First-principles data

| crystal | symmetry | system | theory | remark | specific surface energy [J/m^2] |
|---|---|---|---|---|---|
| CaNiPN(100) surface | P4/nmm, tetragonal | 9.0 Å thick film | PET-OMat-S (machine-learned potential) | - | 1.18 |
| Ca3Ni2Ga3(010) surface | C2/m, monoclinic | 8.2 Å thick film | PBEsol | - | 1.19 |
| Sc3Zn2Ga | P4/mmm | (110) surface, 9.3 Å film | LDA | doubtful: it includes the strain energy of another functional's geometry | 1.54 |
| MgHgS2(010) surface | Cm, monoclinic | 4.1 Å thick film | SCAN+rVV10 | doubtful: it includes the strain energy of another functional's geometry | 0.45 |
| beta-strontium cyanamide(10-10) surface | R-3m, rhombohedral | 5.7 Å thick film | HSE06 | - | 1.05 |
| Pt2Ni(001) surface | I4/mmm, tetragonal | 22.0 Å thick film | PET-OMat-S (machine-learned potential) | - | 1.82 |
| HfPtCuIn(110) surface | F-43m, cubic | 9.1 Å thick film | PBEsol | - | 1.63 |
| Hf2RuRh(110) surface | Fm-3m, cubic | 4.6 Å thick film | MACE-MPA-0 (machine-learned potential) | - | 1.68 |
| RuB2 | Pmmn | (100) surface, 10.0 Å film | HSE06 | doubtful: it includes the strain energy of another functional's geometry | 2.87 |
| Pd8Cu3(001) surface | C2/m, monoclinic | 9.4 Å thick film | HSE06 | doubtful: it includes the strain energy of another functional's geometry | 1.61 |
| Ba6NiAu(10-10) surface | P-31c, trigonal | 13.3 Å thick film | MACE-MPA-0 (machine-learned potential) | - | 0.25 |
| Cs2KI3(11-20) surface | P-3m1, trigonal | 10.5 Å thick film | rVV10 | doubtful: it includes the strain energy of another functional's geometry | 0.23 |
| FrAt | Pm-3m | (110) surface, 6.6 Å film | HSE06 | - | 0.10 |
| LaPd4Sn2 | P42/mnm | (001) surface, 10.6 Å film | r2SCAN | - | 1.31 |
| Hf2WSi2 | P4/mbm | (100) surface, 13.2 Å film | MS-PBEl | doubtful: it includes the strain energy of another functional's geometry | 2.65 |
| GaB4As5(100) surface | Imm2, orthorhombic | 6.9 Å thick film | PBEsol+D3(BJ) | doubtful: it includes the strain energy of another functional's geometry | 1.56 |
| NaAuC2 | P4/mmm | (110) surface, 5.3 Å film | r2SCAN | - | 0.21 |
| YScSb2(010) surface | Pmmn, orthorhombic | 12.0 Å thick film | HSE06 | doubtful: it includes the strain energy of another functional's geometry | 0.55 |
| 3R-copper gallium oxide(10-10) surface | - | 6.9 Å thick film | HISS+SOC | doubtful: it includes the strain energy of another functional's geometry | 2.47 |
| Au3In4Sb2 | Immm | (010) surface, 7.0 Å film | PBEsol | doubtful: the cell's symmetry or starting geometry may have kept it from a lower structure | 0.57 |
| SrPdTe | I41md | (110) surface, 18.8 Å film | SCAN+rVV10 | doubtful: it includes the strain energy of another functional's geometry | 0.69 |
| Y3GeTe2(11-20) surface | P-3m1, trigonal | 8.5 Å thick film | PBEsol | - | 1.09 |
| MgSc4PdCu2(11-20) surface | R-3m, rhombohedral | 11.7 Å thick film | HSE12s | doubtful: it includes the strain energy of another functional's geometry | 1.23 |
| Mg3Zr4(0001) surface | P63/m, hexagonal | 5.0 Å thick film | r2SCAN | - | 1.23 |
| NbCuSe2(11-20) surface | P63mc, hexagonal | 7.0 Å thick film | PBEsol | - | 1.00 |
| BaNiSn2 | R-3m | (11-20) surface, 8.7 Å film | r2SCAN | - | 0.69 |
| germanium oxide(100) surface | C2/m, monoclinic | 13.7 Å thick film | SevenNet-0+D3(BJ) (machine-learned potential) | - | 0.90 |
| Y3Ag2Al | P-3m1 | (10-10) surface, 4.4 Å film | PET-OMat-S (machine-learned potential) | - | 0.98 |
| HfPdAs(10-10) surface | P-62m, hexagonal | 11.5 Å thick film | HSE06 | doubtful: it includes the strain energy of another functional's geometry | 1.60 |
| Sr2Bi2O2S3(010) surface | C2/m, monoclinic | 4.0 Å thick film | HSE06 | - | 0.38 |
| CaTaGe(101) surface | P4/nmm, tetragonal | 3.6 Å thick film | PET-OMat-S (machine-learned potential) | - | 1.45 |
| δ-Pd2Al3 | P-3m1 | (10-10) surface, 10.9 Å film | PET-OMat-S (machine-learned potential) | - | 1.65 |